DFT results

## Cu2ZnSnSe3Te (Cm, #8), substitutional P impurity at the Te site (P_Te), 1-in-4 replacement
HSE06 hybrid DFT results
N(E) within ~0.4 eV of E_F: 0.216 states/eV per atom

## In3GaP2Sb2 (Pm, #6)
HSE03 results
N(E) within ~0.4 eV of E_F: 0.064 states/eV per atom

## Zr3TiSb2As2 (P3m1, #156), substitutional Hf impurity at the Zr site (Hf_Zr) (site 2 of 3), 1-in-12 replacement
rev-vdW-DF2 results
N(E) within ~0.4 eV of E_F: 0.393 states/eV per atom

## CaNi2P4 (Fddd, #70)
HISS results
N(E) within ~0.4 eV of E_F: 0.234 states/eV per atom

## Sr2Ag5Zn5 (Pmmm, #47), substitutional Ba impurity at the Sr site (Ba_Sr) (next to 10 Ag and 8 Zn), 1-in-4 replacement
r2SCAN meta-GGA results
N(E) within ~0.4 eV of E_F: 0.417 states/eV per atom

## Ba2ScSnO6 (Fm-3m, #225), substitutional Bi impurity at the Sn site (Bi_Sn), 1-in-4 replacement
r2SCAN+SOC results
N(E) within ~0.4 eV of E_F: 0.653 states/eV per atom

## TiRh2Sn (I4/mmm)
optPBE-vdW results
N(E) within ~0.4 eV of E_F: 0.626 states/eV per atom

## Heusler LiNi2Ge (Fm-3m), Zn substituting for Ni, 1 in 16
HSE06 hybrid DFT results
N(E) within ~0.4 eV of E_F: 0.390 states/eV per atom

## Ta2NbSi2 (P4/mbm, #127), substitutional Sc impurity at the Nb site (Sc_Nb), 1-in-6 replacement
TPSS results
N(E) within ~0.4 eV of E_F: 0.513 states/eV per atom

## AuSb (Fm-3m), neutral Sb-on-Au antisite, 32-atom cell
DFT (PBEsol) results
remark: doubtful
N(E) within ~0.4 eV of E_F: 0.509 states/eV per atom

## Nb2AlC MAX phase (P6_3/mmc, #194), substitutional Be impurity at the Al site (Be_Al), 1-in-8 replacement
r2SCAN+SOC results
N(E) within ~0.4 eV of E_F: 0.346 states/eV per atom

## TaNb12Sb3 (Pmmm)
DFT (PBEsol) results
N(E) within ~0.4 eV of E_F: 0.754 states/eV per atom
modulus of rigidity (Hill average): 86.07 GPa
isotropic Young's modulus in the Voigt–Reuss–Hill (VRH) scheme: 223.7 GPa
Hill-averaged Poisson ratio: 0.300

## TaW3S4Se4 (Cm), Cl substituting for Se (site 4 of 4), 1 in 8
r2SCAN+D3(BJ) results
N(E) within ~0.4 eV of E_F: 0.169 states/eV per atom

## L12 Fe3Ga (Pm-3m)
DFT (PBEsol) results
N(E) within ~0.4 eV of E_F: 0.686 states/eV per atom
spin polarization near the Fermi level: -12.81 %
maximum atom-resolved spin moment: 2.340 μ_B
measured: Fe3Ga (Fm-3m): ordered moment 1.5 μB (for Fe, 298 K, site A)

## cubic Laves phase ZrCo2
r2SCAN+rVV10 results
N(E) within ~0.4 eV of E_F: 1.182 states/eV per atom

## V2ReMoS8 (Pmm2, #25), neutral S vacancy defect (Va_S) (next to 2 Re and 1 V), periodic cell with 24 atoms
rVV10 results
N(E) within ~0.4 eV of E_F: 0.437 states/eV per atom

## AuCu3Al2 (C2/c, #15), neutral Al on the Cu site (Al_Cu) (next to 6 Al, 2 Au and 4 Cu), periodic cell with 48 atoms
HSE12 results
N(E) within ~0.4 eV of E_F: 0.185 states/eV per atom

## La2Pt3IrSn4 (C222, #21), neutral Sn vacancy defect (v_Sn) (site 1 of 3), periodic cell with 30 atoms
vdW-DF-cx results
N(E) within ~0.4 eV of E_F: 0.650 states/eV per atom

## silver bismuth telluride (AgBiTe2) (R-3m, #166)
r2SCAN+D3(BJ) results
N(E) within ~0.4 eV of E_F: 0.153 states/eV per atom

## TiRu3Al2 (P4/mmm, #123), neutral Ru vacancy defect (v_Ru) (next to 8 Al), periodic cell with 24 atoms
HSE06 hybrid DFT results
remark: doubtful
N(E) within ~0.4 eV of E_F: 0.361 states/eV per atom

## ZrFe3Ge2 (P6_3/mmc, #194), neutral Fe vacancy defect (v_Fe) (14-fold site), periodic cell with 36 atoms
r2SCAN+rVV10 results
N(E) within ~0.4 eV of E_F: 0.632 states/eV per atom
spin polarization near the Fermi level: -9.23 %
maximum atom-resolved spin moment: 2.848 μ_B

## TaNb2WS8 (P-6m2, #187)
r2SCAN+D3(BJ) results
N(E) within ~0.4 eV of E_F: 0.508 states/eV per atom

## W3Rh5 (Amm2, #38)
r2SCAN+SOC results
N(E) within ~0.4 eV of E_F: 0.724 states/eV per atom

## Mo2GaC MAX phase (P63/mmc), Li substituting for Ga, 1 in 8
DFT (PBEsol) results
N(E) within ~0.4 eV of E_F: 0.547 states/eV per atom

## Nb3B2 (P4/mbm, #127)
r2SCAN+SOC results
N(E) within ~0.4 eV of E_F: 0.295 states/eV per atom

## Au2GaSn2 (Cmc2_1, #36), substitutional In impurity at the Ga site (In_Ga), 1-in-6 replacement
HSEsol results
N(E) within ~0.4 eV of E_F: 0.231 states/eV per atom

## Ti5In2N3 (R-3m, #166)
DFT (PBEsol) results
N(E) within ~0.4 eV of E_F: 0.517 states/eV per atom

## SrMg9Y2 (C2/m, #12), substitutional Pb impurity at the Mg site (Pb_Mg) (site 2 of 3), 1-in-27 replacement
r2SCAN meta-GGA results
N(E) within ~0.4 eV of E_F: 0.706 states/eV per atom

## Ti3Ga (Pm-3n, #223), substitutional Ge impurity at the Ga site (Ge_Ga), 1-in-8 replacement
DFT (PBEsol) results
N(E) within ~0.4 eV of E_F: 1.308 states/eV per atom

## PdSi2P3 (Imm2, #44), neutral P vacancy defect (v_P) (next to 1 Pd and 3 Si), periodic cell with 30 atoms
DFT (PBEsol) results
remark: doubtful: the average over energy may be far from the value at the Fermi level itself, and can even change the other way
N(E) within ~0.4 eV of E_F: 0.236 states/eV per atom

## MoAl12 (Im-3), W substituting for Mo, 1 in 4
r2SCAN+SOC results
remark: doubtful
N(E) within ~0.4 eV of E_F: 0.299 states/eV per atom

## Y4CS3 (I4/mmm, #139), substitutional N impurity at the S site (N_S) (site 1 of 2), 1-in-12 replacement
HISS results
N(E) within ~0.4 eV of E_F: 0.220 states/eV per atom